GaNi2Y (No. 194) was studied in AM05, where its average DOS within approximately ±0.2 eV of the Fermi level equals 0.568 states/eV per atom.